DFT results

Compound, Case, Method, Remark, "Standard deviation over sites of the vertical charge transition level above the VBM, charge -2 to -1 [eV]"
amorphous TeO (atomic ratio Te:O = 33.3:66.7), N_i defect, HSE06, this method missed its lab check; a learned potential made the glass; only 3 of 6 sites gave a value, 0.52